Benchmark for NaBiMo2O8 (I-4)

### Density
| source | value | notes |
|---|---|---|
| r2SCAN | 5.79 g/cm³ | calculated |
| r2SCAN+rVV10 | 5.89 g/cm³ | calculated |
| r2SCANh | 5.83 g/cm³ | calculated |
| lab | 5.713 g/cm³ | scheelite-type, single crystal, calculated from X-ray cell |